DFT results

AM05 run on CsAgSiF6 in P312 finished: mean atomic volume = 19.6 Å^3/atom
r2SCAN+D3(BJ) run on 3R-MoSe2 in R3m, uniaxially strained by +0.75% along [11-20] finished: mean atomic volume = 20.5 Å^3/atom
PET-MAD-S 1.6+D3(BJ) (machine-learned potential) run on FrLiHgTeSe in C2221 finished: mean atomic volume = 32.0 Å^3/atom
DFT-r2SCAN run on MnCuAl2 in P4/mmm finished: mean atomic volume = 13.3 Å^3/atom